DFT results

monoclinic Bi2In3O14Y3 (space group C2) by GGA-PBEsol (remark: doubtful: the cell and its end members may not have kept one structure) => mixing enthalpy with respect to Cmcm Y3BiO7 and Cmcm In3BiO7 11.67 meV/atom